Compound  Case  Theory  Remark  Result
bare Ru(0001)  reaction Cu(dmap)2 → Cu(dmap)* + dmap* (Cu(dmap)2 = bis(1-dimethylamino-2-propoxo)copper), 1.57 nm² cell  rev-vdW-DF2//r2SCAN+rVV10  not checked against measurements  reaction energy (from the separated reactants to the adsorbed products, with the surface annealed) -4.35 eV
amorphous HfO2 with 6.7×10¹⁴ OH/cm²  reaction O-H* + ZnEt2 → O-ZnEt* + C2H6 (ZnEt2 = diethylzinc), slab cell with a surface area of 1.19 nm²  rev-vdW-DF2//r2SCAN+rVV10  not checked against measurements; one patch of a glass that a learned potential made  reaction energy (from the separated reactants to the adsorbed products) -1.87 eV; reaction energy (from the separated reactants to the separated products) -1.64 eV; reaction energy (from the separated reactants to the separated products, with the surface annealed) -1.72 eV; desorption energy of the gaseous product 0.23 eV
bare W(110) slab  reaction C2H5S* → C2H4 + SH* at a full inhibitor layer of diethyl disulfide (bound by Et2S2 → 2 C2H5S*; 2.7 per nm²), slab cell with a surface area of 1.48 nm²  RPBE//r2SCAN+rVV10  r2SCAN+rVV10 missed its lab check on layers' densities and losses; the product isn't quite the equation's  reaction energy (to the adsorbed products) 1.65 eV; reaction energy (to the separated products) 0.23 eV
amorphous SiO2 with 4.1×10¹⁴ OH/cm²  reaction O-[C3H9Si]* + Al(iBu)3 → O-Al(iBu)2* + [C3H9Si]iBu (Al(iBu)3 = triisobutylaluminium) at a full inhibitor layer of (dimethylamino)trimethylsilane (bound by SiMe3(NMe2) + H* → SiC3H9* + C2H7N; 2.8 per nm²), less one molecule per cell,, slab cell with a surface area of 1.45 nm²  ωB97M-V//r2SCAN+rVV10  not checked against measurements; includes a rearrangement of the surface; one patch of a glass that a learned potential made; the slab has a lower form  reaction energy (from the separated reactants to the adsorbed products) -1.09 eV; reaction energy (from the separated reactants to the separated products) -1.15 eV
bare Cu(111) slab  reaction TiI4 → TiI3* + I* at a full inhibitor layer of butanethiol (bound by BuSH → C4H9S* + ½ H2; 6.1 per nm²), less one molecule per cell,, slab cell with a surface area of 1.48 nm²  optB88-vdW//r2SCAN+rVV10  not checked against measurements; includes a rearrangement of the surface; other bonds change too; the inhibitors move aside, over an unknown barrier  reaction energy (from the separated reactants to the adsorbed products) -0.28 eV
TiN(111), with a full layer of O in the places of the next N, and H on one O in three  reaction O-H* + Hf(OtBu)4 → O-Hf(OtBu)3* + tBuOH (Hf(OtBu)4 = tetrakis(tert-butoxo)hafnium), 1.62 nm² cell  optB88-vdW//r2SCAN+rVV10  not checked against measurements  reaction energy (from the separated reactants to the separated products) -1.71 eV
a-Si3N4 with 4.3 NH2/nm² and 4.3 NH/nm²  reaction [C6H5O]* + HfCl4 → Cl* + [C6H5O]HfCl3 at a full inhibitor layer of phenol (bound by phenol → C6H5O* + H*; 1.7 per nm²), less one molecule per cell,, slab cell with a surface area of 1.16 nm²  HSE06-D3(BJ)//r2SCAN+rVV10  not checked against measurements; its edge-sharing tetrahedra may be unusually reactive; one patch of a glass that a learned potential made; the slab has a lower form  reaction energy (from the separated reactants to the adsorbed products) -1.19 eV; reaction energy (from the separated reactants to the separated products) 0.30 eV